Simulation summary

the study of a defect (r2SCAN, along one configuration coordinate) run on Zn6VO4(PO4)3 in P1, Os on V's site finished: width of the defect's emission band at half its height, at 300 K = 0.75 eV, defect's Huang-Rhys factor = 41.8